Calculated properties

(0001)-oriented Cs$_{14}$Rb$_4$O$_7$ surface (P$\bar{3}$); r2SCAN+rVV10; γ$_{surf}$ 0.1 J/m^2
Ti$_4$VB$_4$C$_3$ (P$\bar{3}$m1); r2SCAN; net magnetization 0.0 μB/atom